Calculated properties

trigonal LaNiO$_6$I in P312, #149; HISS (remark: doubtful); directional harmonic mean hole mass ⟨1/m$_h$*⟩⁻¹ 4.492 m0
trigonal PbNi$_2$Br$_6$ in P$\bar{3}$1m, #162; HSE; directional harmonic mean hole mass ⟨1/m$_h$*⟩⁻¹ 2.682 m0; maximum local spin moment 1.649 μB
trigonal InSbSSe$_2$ in P3m1, #156; r²SCAN+D3(BJ); directional harmonic mean hole mass ⟨1/m$_h$*⟩⁻¹ 0.528 m0; median optical transition energy E$_{med}$ 3.442 eV
trigonal Cd$_2$Mg$_6$S$_5$Te$_3$ in P3m1, #156, under biaxial strain of -1% in the (0001) plane; r²SCAN+rVV10; directional harmonic mean hole mass ⟨1/m$_h$*⟩⁻¹ 0.372 m0
Cs2SH2Br4 in I4/mmm; r²SCAN (remark: doubtful: two programs disagree under PBEsol); directional harmonic mean hole mass ⟨1/m$_h$*⟩⁻¹ 2.554 m0
monoclinic SrBaO$_4$ in C2/m, #12; GGA-PBEsol; directional harmonic mean hole mass ⟨1/m$_h$*⟩⁻¹ 2.859 m0; VRH shear modulus G 41.29 GPa; polycrystalline Young's modulus (Hill) 105.9 GPa; Hill-averaged Poisson ratio 0.282; longitudinal sound speed in the polycrystalline material 5.028 km s⁻¹
C8H18N4O6 in P21/c, at 2 GPa; N12 (remark: doubtful); directional harmonic mean hole mass ⟨1/m$_h$*⟩⁻¹ 6.619 m0
orthorhombic CdPbO$_2$ in Pmm2, #25, at 8 GPa; HISS (remark: doubtful); directional harmonic mean hole mass ⟨1/m$_h$*⟩⁻¹ 0.762 m0